DFT results

Q: What does LAK with a full core hole on r2SCAN geometries give for an O atom (neighbours Ga at 1.94 Å (which has 5 O), In at 2.08 Å (4 O), In at 2.19 Å (6 O); 3.5 Å from the defect) at an O vacancy (charge 0; the missing O was bonded to 2 In and 2 Ga; nearest metals Ga at 1.7 Å, In at 1.8 Å, In at 2.4 Å, Ga at 2.5 Å and In at 3.3 Å) in underdense amorphous InGaZnO₄ of density 5.53 g/cm³ (1 eV broadening, energy scale calibrated to ZnO's measured peak) (remark: such values missed their lab check; a learned potential made the glass)?
A: The onset of the O K-edge absorption (where the cross-section reaches 0.25 Mb) is 531.40 eV, the centroid of the O K-edge absorption (over 528 to 548 eV) is 538.37 eV, the peak energy of the O K-edge absorption (1st of 3 peaks) is 533.8 eV, the peak energy of the O K-edge absorption (2nd of 3 peaks) is 539.3 eV and the peak energy of the O K-edge absorption (3rd of 3 peaks) is 546.1 eV.